compound  symmetry  system  theory  remark  result
ruthenium monosilicide  Pm-3m  vacancy-assisted Pt migration, Si-site substitutional–vacancy pair, vacancy also on the Si site  optB86b-vdW on r²SCAN geometries  not checked against measurements; an upper bound; activation energies built on it missed their lab check  migration barrier (in all three dimensions) 2.42 eV; top of the highest hop in which the guest moves (above the lowest guest-vacancy pair) 1.39 eV
amorphous InGaZnO4 with 6.9 OH per nm²  -  Ta atom (in C6H19N3OTa; bonded to O and 3 N, and to 2 O of the surface) of the adsorbed product of the step O-Ta(NMe2)4* + H2O → O-Ta(NMe2)3(OH)* + HNMe2 (earlier: Ta(NMe2)5 binds at O-H and loses NMe2 as HNMe2), coverage 0.86 per nm²  PBEsol ΔSCF on r²SCAN+rVV10 geometries  its lab check passed, but had no case like this; one small patch, and a learned potential made the glass; the surface is metastable, as it has a lower form; its calibration, in a metal, may not carry over; the product may have lower forms; less sure for a transition metal in a compound  core-level Ta 4f7/2 binding energy (from the vacuum level of the adsorbate-free surface, calibrated to one measured line) 29.57 eV
α-AlF3(01-12) decorated with a single added AlF3 unit  -  reaction Al* + 3 F* + 2 CH3CN(g) → AlF3(CH3CN)2(g) at the added Al atom (originally bonded to 5 F), 1.92 nm² slab cell  ωB97M-V//r²SCAN+rVV10  not checked against measurements  overall reaction energy per atom removed 1.50 eV
Mg and Zr co-doped wurtzite GaN (8.33% and 8.33% of cation sites, respectively)  -  ε = -2% (biaxial), (0001) film, Ga40Mg4Zr4N48 SQS supercell, collective wurtzite-to-wurtzite inversion via the layered-hexagonal geometry  DFT (LDA)  not checked against measurements  switching barrier 543.6 meV per formula unit; energy of the reversed state relative to the start, with the dopants left in place 4.2 meV per formula unit; spontaneous polarization (half the charge switched along c) 137.8 μC/cm²
bixbyite-structure Y2O3(111) after fluorination, 9.3 F·nm⁻²  -  etch step *YF3 + *O + HF(g) + H2O(g) → *YF3-F + *O-H + H2O(g) (HF splitting its H-F bond over YF3 and O, with H2O as the proton's relay), A_cell = 1.94 nm²  HSE06-D3(BJ)//r²SCAN+rVV10  not checked against measurements; a better way to the gas may need less; the surface has many forms, and lower ones may exist  overall barrier (largest rise from any state to a later one, desorption included) 1.26 eV
wurtzite GaN  P63mc  Na on Ga's site, charge +1, 3 unpaired electrons, no free-carrier scattering, 1e20 defects/cm³, averaged over directions  HSE06 (partly with r²SCAN force constants) + T-matrix and Boltzmann transport  the same calculation in r2SCAN missed its lab check on dopants that give free carriers; leaves out scattering by the defect's spin or reorientation; the change in the bonds probably reaches beyond the atoms calculated; from a small supercell, whose images affect the defect strongly  lattice thermal conductivity at 300 K (with only the defect's mass change) 177 W/(m K)
amorphous In2O3  -  O atom (bonded to 4 In; 3.38 Å from the defect) at interstitial H (charge -1; as a hydroxyl; nearest metals In at 2.5 Å, In at 2.6 Å, In at 2.8 Å, In at 2.8 Å and In at 3.0 Å)  LAK on r²SCAN geometries  such values missed their lab check; a learned potential made the glass; it may ionize in a larger cell; metals trap two of the electrons, and in HSE06 such forms are almost never as stable as charge +1; includes a lasting rearrangement of the glass; the sign means little, as η is near 1  quadrupole coupling C_Q of ¹⁷O 1.47 MHz
reaction Al(CH3)3* → Al(CH3)2* + CH3* on Al/Ni-terminated NiAl(110) precovered with 3.0 Me-amd per nm²  -  1.64 nm² cell, Me-amd: N,N'-dimethylacetamidinate  optB88-vdW//rev-vdW-DF2  the same calculation in rev-vdW-DF2 missed its lab check on clean surfaces' barriers; the saddle has no imaginary mode on a rigid slab; it binds differently on the clean surface; the clean surface's cell may differ in width  energy of the transition state less that on the clean surface, both relative to the gas 1.45 eV
one V atom on free-standing monolayer 1H-MoTe2 with two Te vacancies, one in each face and as close as they can be  -  -  r²SCAN+rVV10  not checked against measurements; leaving the opening costs more  barrier to pass through the sheet from where it lands 0.78 eV
amorphous In-Ga-Zn oxide (In:Ga:Zn = 2:1:3)  -  O atom (bonded to 2 In and 2 Zn; 3.76 Å from the defect) at an O vacancy (charge +2; the missing O was bonded to 1 In, 1 Ga and 2 Zn; nearest metals Zn at 2.2 Å, Ga at 2.3 Å, Zn at 2.4 Å, In at 2.6 Å and Zn at 3.4 Å)  LAK on r²SCAN geometries  such values missed their lab check; a learned potential made the glass  quadrupole coupling C_Q of ¹⁷O -3.00 MHz
m-zirconia  -  Si–Si defect pair (Si_Zr–Si_Zr), charge +1, spin 1/2, about C1 symmetry, nucleus: Si with 4 O at 1.64 to 1.66 Å, part of the defect, 2.89 Å from the atom with the most spin  hybrid DFT (HSE06)  the isotropic part lacks core polarization  principal ²⁹Si hyperfine value (smallest in size) 15.9 MHz; principal ²⁹Si hyperfine value (middle in size) 17.3 MHz; principal ²⁹Si hyperfine value (largest in size) 18.1 MHz
amorphous In-Ga-Zn-O (In:Ga:Zn = 2:1:2)  -  In atom (with a share of the trapped electrons; neighbours O at 2.16, 2.19 and 2.21 Å; nearest metal Zn at 2.59 Å; 1.94 Å from the defect) at an O vacancy with one H 3.5 Å away (charge -1; as H on metal; the missing O was bonded to 1 In, 1 Ga and 1 Zn; the metals nearest to the vacant site are Zn at 1.7 Å, In at 1.9 Å, In at 2.4 Å, Zn at 3.3 Å and In at 3.4 Å)  HSE06 on r²SCAN geometries  such values missed their lab check, which had only other elements; a learned potential made the glass; it may ionize in a larger cell; metals trap two of the electrons, and in HSE06 such forms are almost never as stable as charge +1  quadrupole coupling C_Q of ¹¹⁵In -265 MHz; field-gradient asymmetry η 0.21